DFT results

| formula | symmetry | case | functional | atomic volume [Å^3/atom] |
|---|---|---|---|---|
| NiAuSn2 | P63/mmc, no. 194 | non-spin-polarized | DFT-r2SCAN | 19.9 |